Calculated properties

| compound | system | method | remark | result |
|---|---|---|---|---|
| gaseous ZnCl2(thf) | name: dichloro(tetrahydrofuran)zinc | G0W0@ωB97X-D3(BJ)//ωB97X-D3(BJ) | not checked against measurements | negative of the energy of occupied level 20 relative to vacuum, counted from the highest, degenerate levels grouped 24.0 eV; negative of the energy of occupied level 21 relative to vacuum, counted from the highest, degenerate levels grouped 24.5 eV; negative of the energy of occupied level 22 relative to vacuum, counted from the highest, degenerate levels grouped 25.8 eV; negative of the energy of occupied level 23 relative to vacuum, counted from the highest, degenerate levels grouped 33.3 eV |
| gaseous SnCl4(NHMe2) | name: tetrachloro(dimethylamine)tin | G0W0@ωB97X-D3(BJ)//ωB97X-D3(BJ) | not checked against measurements | negative of the energy of occupied level 20 relative to vacuum, counted from the highest, degenerate levels grouped 30.1 eV |
| gaseous ZnEt2(thf) | name: diethyl(tetrahydrofuran)zinc | G0W0@ωB97X-D3(BJ)//ωB97X-D3(BJ) | not checked against measurements | negative of the energy of occupied level 20 relative to vacuum, counted from the highest, degenerate levels grouped 19.2 eV; negative of the energy of occupied level 21 relative to vacuum, counted from the highest, degenerate levels grouped 19.4 eV; negative of the energy of occupied level 22 relative to vacuum, counted from the highest, degenerate levels grouped 20.1 eV; negative of the energy of occupied level 23 relative to vacuum, counted from the highest, degenerate levels grouped 20.4 eV; negative of the energy of occupied level 24 relative to vacuum, counted from the highest, degenerate levels grouped 23.2 eV; negative of the energy of occupied level 25 relative to vacuum, counted from the highest, degenerate levels grouped 24.2 eV |
| gaseous Zn(OH)(hfac) | name: (hexafluoroacetylacetonato)(hydroxo)zinc | G0W0@ωB97X-D3(BJ)//ωB97X-D3(BJ) | not checked against measurements | negative of the energy of occupied level 20 relative to vacuum, counted from the highest, degenerate levels grouped 18.8 eV; negative of the energy of occupied level 21 relative to vacuum, counted from the highest, degenerate levels grouped 19.2 eV; negative of the energy of occupied level 22 relative to vacuum, counted from the highest, degenerate levels grouped 19.4 eV; negative of the energy of occupied level 23 relative to vacuum, counted from the highest, degenerate levels grouped 20.9 eV; negative of the energy of occupied level 24 relative to vacuum, counted from the highest, degenerate levels grouped 21.6 eV; negative of the energy of occupied level 25 relative to vacuum, counted from the highest, degenerate levels grouped 22.6 eV |